DFT results

r²SCAN+rVV10 predicts that a slab model of the orthorhombic Pca21 ZrO$_2$ (111) surface (free-standing, 4 cation layers) (polar axis c, bare) (remark: not checked against measurements) has a polar displacement in the film's middle as a share of the bulk's (along the bulk's direction) of 69 %, a polar displacement of the cations relative to the anions in the film's middle (in-plane magnitude) of 0.207 Å and a polar displacement of the cations relative to the anions in the film's middle (toward the positive face) of 0.061 Å.

r²SCAN+rVV10 predicts that a slab model of the orthorhombic Pca21 HfO$_2$ (111) surface (free-standing, 5 cation layers) (polar axis c, at -1.5% biaxial strain, bare) (remark: not checked against measurements) has a polar displacement in the film's middle as a share of the bulk's (along the bulk's direction) of 73 %, a polar displacement of the cations relative to the anions in the film's middle (in-plane magnitude) of 0.219 Å and a polar displacement of the cations relative to the anions in the film's middle (toward the positive face) of 0.072 Å.

r²SCAN+rVV10 predicts that a free-standing (111) film of 5 cation layers cut from polar orthorhombic (Pca21) Hf0.5Zr0.5O2 (polar axis c, Hf and Zr in alternate planes, with 1 × (3 O replaced by 2 N) on each face per 45 Å² cell) (remark: not checked against measurements) has a polar displacement in the film's middle as a share of the bulk's (along the bulk's direction) of 72 %, a polar displacement of the cations relative to the anions in the film's middle (in-plane magnitude) of 0.209 Å and a polar displacement of the cations relative to the anions in the film's middle (toward the positive face) of 0.060 Å.